Calculations on the C_O–C_O center in monoclinic O2Zr (charge +2, at a 3-fold site of O, C1 symmetry) with RPBE at r²SCAN's lattice (remark: the structure may be metastable in r2SCAN) yield a carbon–carbon bond distance in the defect centre of 1.259 angstrom.
Calculations on the gas-phase dissociative electron attachment e⁻ + SnH2(iPr) → SnH2 + iPr⁻ with ωB97M-V//ωB97X-D3(BJ) (remark: not checked against measurements) yield a thermochemical threshold at 0 K of 1.68 eV.
Calculations on the 90° Shockley partial on (0001) in CSi (No. 186) (4H polytype, Burgers vector 1/3⟨1-100⟩, line along ⟨11-20⟩, glide plane (0001), core structure: glide set, with the single-period reconstruction, dipole array with cores 19 Å apart) with DFT (r2SCAN) (remark: not checked against measurements) yield a most acute bond angle at the carbon core of 96 °, an upper limit of the bond-angle range at the C core of 134 °, a (ΔV/V_bulk)_min of the atomic Voronoi cells at the C core of -7.6 % and a maximum Voronoi volumetric strain of an atom at the C core, relative to bulk of 6.3 %.
Calculations on gaseous GeMe2(OH)2 (name: dihydroxydimethylgermane) with binary-encounter-Bethe (BEB) theory on Hartree-Fock orbitals with an ωB97M-V threshold (remark: not checked against measurements) yield a total electron ionization cross section at 12 eV of 0.178 Å², a total electron ionization cross section at 15 eV of 0.835 Å², a total electron ionization cross section at 20 eV of 3.36 Å², a total electron ionization cross section at 30 eV of 7.38 Å², a total electron ionization cross section at 50 eV of 11.0 Å² and a total electron ionization cross section at 70 eV of 11.9 Å².
Calculations on an In atom (bonded to 6 O; to 5 O without the defect; 3.84 Å from the defect) at interstitial H (charge +1; as a hydroxyl; nearest metals Zn at 2.4 Å, Zn at 2.6 Å, In at 2.7 Å, In at 2.7 Å and In at 2.8 Å) in amorphous In-Ga-Zn oxide (In:Ga:Zn = 2:2:1) with DFT (r2SCAN) (remark: such values missed their lab check, which had only other elements; a learned potential made the glass) yield a nuclear quadrupole interaction constant C_Q(¹¹⁵In) of -270 MHz and an EFG asymmetry parameter η of 0.79.
With r²SCAN+rVV10, we obtain for Cl adsorbed on clean Cu(111), coverage 4.6 nm⁻² (0.66 nm² cell) a back bonds broken per computational cell of 0.0.
With DFT (r2SCAN), we obtain for β-Ga2O3 (C2/m) with Hf on 2.5% of the Ga sites (9.5×10²⁰ cm⁻³) (periodic array of neutral dopants, site beside 6 O, at the undoped r2SCAN lattice, no spin-orbit coupling) (remark: not checked against measurements) a calculated energy gap of the pure host crystal of 2.964 eV.
With r²SCAN+rVV10, we obtain for the band of the antisymmetric C-H stretch of CH3 bonded to C (mixed with the C-H stretch of CH2 bonded to C and N; the lower in wavenumber of 2 such; 8 modes per cell) at the reacting site after the step Hf(NEtMe)4 → Hf(NEtMe)3* + NEtMe* on bare α-quartz SiO2(0001), closed by siloxane bridges (1.4 nm² cell) (remark: such values missed their lab check in r2SCAN+rVV10; the product may have lower forms) a harmonic wave number of the lowest-energy mode in the band of 3074 cm-1 and a highest harmonic frequency in the band of 3098 cm-1.
With HSE06 on r²SCAN geometries, we obtain for an O atom (bonded to 1 Ga and 2 Zn at 1.81 to 1.99 Å) in low-density amorphous structure of InGaZnO4 at 4.75 grams per cubic centimetre (defect-free, quenched sample 3) (remark: such values missed their lab check; a learned potential made the glass) a C_Q (e²qQ/h) of ¹⁷O of 5.78 MHz.
Calculations on gaseous InMe2(GeH3)⁻ (doublet, anion of: (germyl)dimethylindium) with ωB97X-D3(BJ) yield a vibrational zero-point energy of 2.489 eV.
With rev-vdW-DF2, we obtain for an ordered monolayer of the phosphonic acid C18H39O3P (R-PO(OH)2 → RPO3H* + ½ H2, R = octadecyl) on bare (111)-oriented gold surface (3.92 molecules per nm², 2 per cell) (remark: this kind of calculation missed its lab check; such changes were mostly too negative; without the herringbone reconstruction) a work-function modification Δϕ due to the coating of -0.84 eV.
With PBE0-D3(BJ)/SMD//B3LYP-D4, we obtain for the aqueous oxidation of the Si-H bond of Si(SiH3)(OH)2-H (a cluster model of silicon) by peracetic acid (3 further explicit waters, etchant at 1 mol/L, multistep oxidation) (remark: this method missed its lab check; in ωB97M-V/SMD it lies below a neighboring minimum, so is no barrier from that side) a TS2 free energy referenced to the free reactants (H-transfer step, T = 25 °C) of 44.1 kJ/mol.
With DFT (r2SCAN), we obtain for the MnP-type RhSi 103° (2 -1 2)/(1 3 -4) asymmetric GB (remark: not checked against measurements) a specific grain boundary energy of 1.18 J/m2.
Calculations on interstitial Mn (Mn_i) diffusion in wurtzite OZn (No. 186) (path: the lowest for long-range travel, charge +2) with DFT (r2SCAN) (remark: a rival form or path lies close; the supercell may bias an open shell's anisotropy; not checked against measurements) yield a biaxial strain sensitivity of the activation energy for migration, (001) plane, tension positive of -12 meV/%, a lower limit over orientations of the slope of hopping barrier versus tensile strain, uniaxial loading along [100] of -38 meV/% and a max. dE_m/dε over orientations (uniaxial stress ∥ [100], tensile ε > 0) of 18 meV/%.
Calculations on polar o-HfO2 with 50% of the cations replaced by Zr (stress-free, one quasi-random Hf16Zr16O64 cell, single domain, axis 1 the long one and 3 along the polarization as counted from fluorite) with r²SCAN+rVV10 yield an e33^clamped-ion of 0.64 C/m², an internal-strain term of e33 of -2.16 C/m² and a C33 (clamped-ion) of 438 GPa.
Calculations on the reaction cyclo[C(CH2CH3)(SiCl)CHCHCHCH]* → (EtCp)* + SiCl* on Ni-terminated δ-Ni2Si(100) (axes b < a < c) with RPBE//rev-vdW-DF2 (remark: a lower path, on which other bonds change too, may exist) yield an intrinsic activation energy of the surface step, from the adsorbed reactant of 1.01 eV.
With rev-vdW-DF2, we obtain for the reaction CpH* → (Cp)* + H* on Al/Ni-terminated NiAl(110) precovered with 6.4 Al(CH3) per nm² (0.94 nm² cell) (remark: not checked against measurements) a ΔEr (each adsorbed species calculated separately) of 1.28 eV.
Calculations on Er on Al's site in alpha-Al2O3 (R-3c) with hybrid DFT (HSE06) yield a shortest Er–O bond length, q = +1 of 2.06 angstrom, an Er displacement from the ideal lattice site, charge state +1 of 0.33 angstrom, a shortest Er–O bond length, q = 0 of 2.05 angstrom and an Er displacement from the ideal lattice site, charge state 0 of 0.30 angstrom.
Calculations on the reaction (Cp)* → CHCHCHCHCH* on Si-terminated C49-TiSi2(021) (axes a < c < b) with harmonic transition-state theory on optB88-vdW//rev-vdW-DF2 (remark: the same calculation in rev-vdW-DF2 missed its lab check on barriers) yield a log10 of the rate constant of the forward reaction in s⁻¹ at 200 °C of 3.1, a log10 of the rate constant of the forward reaction in s⁻¹ at 300 °C of 4.7, a log10 of the rate constant of the forward reaction in s⁻¹ at 400 °C of 5.9 and a lg(k_rev/s⁻¹) at 300 °C of 4.4.
With transition-state theory on r²SCAN+rVV10, we obtain for one H2O molecule in amorphous SiOₓ with x = 1.5 (modelled as Si44O66) (remark: not checked against measurements; the glass is a bond-switching model; uncertain by an order of magnitude or more; a real film may be far more permeable) a decadic logarithm of the gas permeability coefficient in mol/(m s Pa), low-concentration limit, 200 °C, median of 5 model cells of -19.2, a decadic logarithm of the gas permeability coefficient in mol/(m s Pa), low-concentration limit, 400 °C, median of 5 model cells of -18.2 and a decadic logarithm of the gas permeability coefficient in mol/(m s Pa), low-concentration limit, 900 °C, median of 5 model cells of -17.1.
With detailed balance with unit sticking on optB88-vdW//rev-vdW-DF2, we obtain for CpH adsorbed on Si-terminated CoSi2(111) (remark: the same calculation in rev-vdW-DF2 missed its lab check on binding energies) a log10(kd/s⁻¹) for desorption at 200 °C of 9.2, a log10(kd/s⁻¹) for desorption at 300 °C of 10.8 and a log10(kd/s⁻¹) for desorption at 400 °C of 11.9.
Calculations on the reaction cyclo[CH2CH2CH2CHCH]* → cyclo[CH2CH2CHCHCH]* + H* on Al-terminated γ-TiAl(110) with rev-vdW-DF2 (remark: not checked against measurements) yield a ΔEr (each adsorbed species calculated separately) of -0.06 eV.
With scalar-relativistic r²SCAN, we obtain for the Cl–K pair (neutral atoms, isolated) (lowest electronic state found) a HOMO level at 1 Å separation of -2.46 eV, a HOMO level at 1.1 Å separation of -2.76 eV, a HOMO level at 1.2 Å separation of -2.76 eV, a HOMO level at 1.3 Å separation of -2.49 eV, a HOMO level at 1.4 Å separation of -2.65 eV and a HOMO level at 1.5 Å separation of -2.48 eV.
With r²SCAN+rVV10//rev-vdW-DF2, we obtain for the reaction SiN* → N* + Si* on Mo(321) (remark: the same calculation in rev-vdW-DF2 missed its lab check; the barrier may be too low, as DFT didn't follow the whole path) an intrinsic activation energy of the surface step, from the adsorbed reactant of 0.44 eV.
Calculations on charge-compensated Lu-doped tetragonal ZrO2 (P42/nmc) with Lu on 6.25% of cation sites and vacancies on 1.56% of O sites (clamped to the polar phase's (111) plane at +2% biaxial strain, in its own lowest orientation, one quasi-random Zr30Lu2O63 cell) with DFT (PBEsol) (remark: not checked against measurements; the tetragonal cell is distorted, and is tetragonal only on average) yield a shortest cell edge in the pseudocubic setting of 5.114 angstrom, a pseudocubic lattice parameter bpc, with apc ≤ bpc ≤ cpc of 5.122 angstrom and a max(apc, bpc, cpc) of 5.217 angstrom.
Calculations on C11b WSi2 (103)[010] symmetric tilt grain boundary containing interstitial N (one solute atom per 1.00 nm²) with RPBE (remark: not checked against measurements) yield a Rice-Wang embrittlement energy per solute atom, signed negative for embrittlers and positive for cohesion enhancers, solute not redistributed after cleavage of -2.83 eV.
With ωB97M-V/SMD//B3LYP-D4, we obtain for the aqueous cleavage of the Si-H bond of Si(OSiH3)3-H (a cluster model of silicon's native oxide) by HF2⁻ with NH4⁺ (3 further explicit waters, etchant at 1 mol/L, its parts already together, associative path) (remark: this method missed its lab check) an electronic part (gas phase) of the Gibbs activation barrier at 25 °C of 16.0 kJ/mol, a continuum solvation component of the Gibbs free energy barrier at 25 °C of 1.3 kJ/mol, a ΔZPE term of the free-energy barrier ΔG‡ at 25 °C of 2.7 kJ/mol, a thermal correction to ΔH‡ at 25 °C (ZPE not included) of -0.2 kJ/mol and an entropic barrier −TΔS‡ at 25 °C of 59.0 kJ/mol.
Calculations on (cyclopentadienyl)tris(dimethylamido)hafnium adsorbed on a full inhibitor layer of diethyl sulfide (bound by Et2S → C2H5S* + C2H5*; 2.5 per nm²), less one molecule per cell, on Ru (0001), bare (1.57 nm² cell) with transition-state theory on r²SCAN+rVV10 (remark: not checked against measurements; with estimated vibrations) yield an Arrhenius desorption activation energy of the intact molecule at 250 °C of 1.89 eV, a log10 of the pre-exponential factor for molecular desorption in s⁻¹ at 250 °C of 23.9, a lg(k_des/s⁻¹), molecular desorption, T = 150 °C of 1.3, a lg(k_des/s⁻¹), molecular desorption, T = 250 °C of 5.7 and a lg(k_des/s⁻¹), molecular desorption, T = 350 °C of 8.6.
Calculations on Cl⁺ fragment ion production via e⁻ + TaCl4Br → TaCl3Br + Cl⁺ + 2e⁻ in the gas phase with r²SCAN-D4//ωB97X-D3(BJ) (remark: not checked against measurements) yield a thermochemical threshold at 0 K of 16.78 eV.
With LC-ωPBE-D3(BJ)/SMD//B3LYP-D4, we obtain for the aqueous cleavage of the Ga-O bond of Ga(OH)2(H2O)-OIn(OH)2(H2O) (a cluster model of an oxide of In, Ga, Zn or Sn, such as IGZO or ITO) by oxalic acid (3 further explicit waters, etchant at 1 mol/L, a path on which the metal first binds the new group) (remark: this method missed its lab check; the metal has fewer neighbors than in many solids, so may react far more easily than its film; the metal may hold too few waters; ωB97M-V's barriers on metals are below measured ones; forms with a further bridge, which can be much lower, were left out) a ΔG‡(25 °C, largest rise from reactants or any earlier minimum) of 44.0 kJ/mol and a log10 of the Eyring rate constant per bond (s⁻¹) at 25 °C and 1 M etchant of 5.1.
With DFT (r2SCAN), we obtain for interstitial C (C_i) diffusion in HfO2 (No. 29) (path: the lowest for long-range travel along one line, charge -2) (remark: a rival form or path lies close; not checked against measurements) a volume of migration, defined as +∂Em/∂p of 4.6 Å3, a biaxial strain sensitivity of the activation energy for migration, (001) plane, tension positive of -178 meV/% and a dE_m/dε (uniaxial stress ∥ [100], tensile ε > 0) of -25 meV/%.
With a mean-field microkinetic model on optB88-vdW//rev-vdW-DF2 (worse than guessing on published processes), we obtain for thermal ALD of Al3Ta on Al-terminated Al3Ta(110) from Ta(N(CH3)2)5, then Al(CH3)3, then H2 (doses: 10 Pa for 2 s then 100 Pa for 10 s then 100 Pa for 10 s, with 5 s purges) (remark: this model missed its lab check; the model has no sink for the precursor's carbon, so any that stays limits growth; saturation is unsure, as dense layers rebuild the surface; the cycles deposit an excess of the co-reactant's metal, with solid C favoured; the co-reactant alone keeps depositing its own metal) a net Al growth per cycle at 400 °C of 2.8 atoms/nm² and a net Ta growth per cycle at 400 °C of 0.00 atoms/nm².